Simulation summary

PBEsol predicts that ordered La₄As₂.₅P₀.₅ (space group I4̄, #82) has a compression modulus of 69 GPa.